Simulation summary

## F_O in a-InGaZnO4 (cooling rate 3 K/ps), nearest neighbors of the original O atom: Zn (2.02 Å), In (2.07 Å), Zn (2.10 Å), In (2.12 Å)
r2SCAN results
remark: a learned potential made the glass; not checked against measurements; one site in one model
reaction energy of filling the O vacancy (negative if favourable) (from ½F2, charge 0 when empty and +1 when filled, Fermi level at the conduction band minimum): -4.44 eV
reaction energy of filling the O vacancy (negative if favourable) (from ½F2, charge +2 when empty and +1 when filled, Fermi level at the conduction band minimum): -4.43 eV